At the transition-state theory on rev-vdW-DF2//r²SCAN+rVV10 level, trimethylaluminium adsorbed on a full inhibitor layer of (dimethylamino)trimethylsilane (bound by SiMe3(NMe2) → SiC5H14N* + ½ H2; 1.9 per nm²), less one molecule per cell, on bare Ru(0001) (1.57 nm² cell, gas at 10 Pa) (remark: not checked against measurements; with estimated vibrations) shows a log10 of the equilibrium fractional coverage by the intact molecule at 250 °C, ignoring reactions of 0.0.

According to transition-state theory on optB88-vdW//r²SCAN+rVV10, H2 adsorbed on a full inhibitor layer of 3-hexyne (bound by hexyne → C6H9* + ½ H2; 3.3 per nm²) on clean molybdenum (110) surface (supercell area 1.54 nm², p_gas = 10 Pa) (remark: r2SCAN+rVV10 missed its lab check on layers' densities and losses; the reference surface relaxed to a lower form) has a log10 of the equilibrium fractional coverage by the intact molecule at 250 °C, ignoring reactions of -10.3.

According to transition-state theory on rev-vdW-DF2//r²SCAN+rVV10, H2 adsorbed on O-bound tris(dimethylamido)molybdenum fragment from the reaction of Mo(NMe2)4 with surface O-H (byproduct HNMe2) on amorphous SiO2 having 4.1 OH per nm² (supercell area 1.45 nm², p_gas = 10 Pa) (remark: not checked against measurements; one patch of a glass that a learned potential made; the adsorbed molecule has a nearly broken bond; the slab has a lower form) has a log10 of the equilibrium fractional coverage by the intact molecule at 250 °C, ignoring reactions of -10.6.

At the transition-state theory on rev-vdW-DF2//r²SCAN+rVV10 level, tetrakis(tert-butoxo)hafnium adsorbed on clean copper (111) surface (supercell area 1.48 nm², p_gas = 10 Pa) (remark: this method missed its lab check on desorption) shows a log10 of the equilibrium fractional coverage by the intact molecule at 250 °C, ignoring reactions of -9.7.